AlSb (F-43m), Ga on Al's site, neutral, 1e20 defects/cm³ by PBEsol (partly with r2SCAN force constants) + T-matrix and Boltzmann transport (remark: the same calculation in r2SCAN missed its lab check) → lattice thermal conductivity at 300 K with defect scattering from the mass difference only 34.8 W/m·K, phonon thermal conductivity at 300 K with defect-induced force-constant changes but no mass difference 40.1 W/m·K
Cl-passivated Si(100)-2×1 with each dimer atom bonded to one Cl, reaction SiH3Cl → SiH3* + Cl* (opening one of the surface's Si-Si bonds), simulation cell cross-section 1.18 nm² by r2SCAN+rVV10 → length of the new Si-Si bond in the product 2.36 Å, newly formed Cl-Si bond length in the product 2.07 Å
α-quartz SiO2 (P3221, no. 154), vanadium hopping between interstitial positions, path: the lowest for long-range travel along one line, charge +2 by r2SCAN (remark: the supercell may bias an open shell's anisotropy; not checked against measurements) → migration barrier at a hydrostatic volumetric strain of -1.5% 0.544 eV, migration barrier at a hydrostatic volumetric strain of +1.5% 0.551 eV, migration barrier E_m (ε_biaxial = -2%, (001) plane) 0.490 eV, migration barrier E_m (ε_biaxial = +2%, (001) plane) 0.571 eV, lowest migration barrier over all orientations with uniaxial stress along [100] giving -1% strain 0.542 eV, lowest migration barrier over all orientations with uniaxial stress along [100] giving +1% strain 0.538 eV
abstraction reaction TiF4 + CH3 → TiF3 + CH3F in the gas phase by PW6B95-D3(BJ)//ωB97X-D3(BJ) (remark: the same calculation in ωB97M-V missed its lab check on transition metals' reaction enthalpies) → reaction enthalpy ΔH_r (298 K) 71.4 kJ mol⁻¹
the reaction SiF3N(CH3)2* → SiF2N(CH3)2* + F* on Si-terminated IrSi(011) (axes b < a < c) by harmonic transition-state theory on r2SCAN+rVV10//rev-vdW-DF2 (remark: the same calculation in rev-vdW-DF2 missed its lab check on barriers; the saddle is mainly another motion than the bond's breaking) → lg(k_fwd/s⁻¹) at 200 °C 10.5, lg(k_fwd/s⁻¹) at 300 °C 10.8, lg(k_fwd/s⁻¹) at 400 °C 11.0, log10 of the reverse rate constant in s⁻¹ at 300 °C, per site at unit coverages -4.4, log10 of the reaction probability per incident gas molecule at 300 °C 0.0
melt-quenched amorphous InGaZnO4 (quench rate 3 K/ps), O atom (neighbours Ga at 1.90 Å (which has 4 O), Ga at 2.06 Å (5 O), In at 2.17 Å (5 O), In at 2.27 Å (5 O); 3.26 Å from the defect) at an O vacancy (charge +2; the missing O was bonded to 1 In, 1 Ga and 2 Zn; nearest metals Zn at 2.1 Å, Zn at 2.2 Å, Ga at 2.2 Å, In at 2.3 Å and Ga at 2.9 Å) by HSE06 on r2SCAN geometries (remark: such values missed their lab check; a learned potential made the glass; the sign means little, as η is near 1) → ¹⁷O NMR quadrupolar coupling parameter C_Q 1.60 MHz, quadrupolar asymmetry 0.93
SiMe2(NMe2)2 adsorbed on bare Si0.5Ge0.5(100), with buckled dimers (p(2×2)), coverage 0.82 per nm², intact by HSE06-D3//r2SCAN+rVV10 (remark: the same calculation in r2SCAN+rVV10 missed its lab check; one random arrangement of the alloy; at best metastable, as a reacted form is lower in r2SCAN+rVV10) → adsorption energy (negative if bound) -1.84 eV
wurtzite AlN alloyed with Be and Ge at 4.17% and 4.17% of the cation sites, respectively, fully relaxed, single Al44Be2Ge2N48 SQS by LDA (remark: the same calculation in r2SCAN+rVV10 missed its lab check) → high-frequency dielectric constant perpendicular to the c axis 4.52, optical dielectric constant along the c-axis 4.74
bare Mo(110) surface, reaction Mo(CO)6 → Mo(CO)5* + CO* at a full inhibitor layer of pivalic acid (bound by tBuCOOH → C5H9O* + O* + ½ H2; 2.6 per nm²), less one molecule per cell,, surface cell area 1.54 nm², p = 10 Pa by transition-state theory on rev-vdW-DF2//r2SCAN+rVV10 (remark: not checked against measurements; with estimated vibrations) → common logarithm of the rate coefficient for the reverse process (per second) at 250 °C 3.3, decadic logarithm of the reaction probability per incident molecule at 250 °C 0.0
pristine Ir(111), Cl atom (bonded to 3 Ir of the surface; one of 2 alike) of reacted SOCl2 (split into OS (on Ir) and 2 × Cl (on Ir)), θ = 0.98 nm⁻² by RPBE ΔSCF on r2SCAN+rVV10 geometries (remark: not checked against measurements; other products may be lower) → ΔE_B(Cl 2p3/2) relative to S-bonded Cl in SOCl2 gas with the surface's pre-adsorption work function added -2.19 eV
gaseous Zr(NMe2)2, name: bis(dimethylamido)zirconium by r2SCAN-D4//ωB97X-D3(BJ) (remark: not checked against measurements; a ground state's spin is unsure) → IE_ad 5.42 eV, EA_v 0.22 eV, electron affinity E(optimized neutral) − E(optimized anion) 0.31 eV
SnH(OH2)⁺ + H + 2e⁻ channel in electron ionization of gaseous SnH2(OH2) by r2SCAN-D4//ωB97X-D3(BJ) (remark: not checked against measurements) → thermochemical threshold E_th(0 K) 9.04 eV
Ge–Ge bond scission in Ge(GeH3)(OH)2-GeH3 (Ge cluster model) by aqueous OH⁻ in the presence of N(CH3)4⁺, associative route in 1 M pre-associated etchant with 3 extra explicit solvent waters by ωB97M-V/SMD//B3LYP-D4 (remark: this method missed its lab check; ωB97M-V's barriers for Ge and SiGe are far above those from measured etch rates) → ΔG‡ at 25 °C (maximum rise in G from the reactants or any prior minimum) 63.0 kJ mol⁻¹, log10 k (Eyring, per bond, k in s⁻¹, 25 °C, 1 M preassociated etchant) 1.7
tetragonal (P42/nmc) ZrO2 with Sn on 18.8% of the cation sites, stress-free, one quasi-random Zr26Sn6O64 cell by r2SCAN+rVV10 (remark: this method missed its lab check) → tr(ε^S)/3 (static, relative) 53.8, smallest principal value of ε_r^S (static) 18.6, intermediate principal value of the clamped static dielectric tensor 70.2, greatest principal value of the static relative permittivity tensor at zero strain change 72.6
(Sc, Ta)-codoped t-HfO2 (P42/nmc) with dopants on 3.12% and 3.12% of cation sites, respectively, fully relaxed, single Hf30ScTaO64 SQS by r2SCAN (remark: not checked against measurements; the tetragonal cell has distorted in this method) → min(a_pc, b_pc, c_pc) 5.061 Å, median of the three pseudocubic lattice parameters 5.085 Å, longest pseudocubic lattice parameter 5.196 Å
LaF3(0001), ligand transfer F* + SiBr4 → Br* + SiFBr3, which hands Br to a top La atom (originally bonded to 9 F), 1.33 nm^2 surface supercell by r2SCAN+rVV10 → change in zero-point energy from the adsorbed state to the transition state 0.01 eV, ZPE correction to E_TS (referenced to separated reactants) 0.03 eV, ΔZPE_ads (before reaction) 0.01 eV, zero-point energy correction to the reaction energy, from separated reactants to separated products 0.02 eV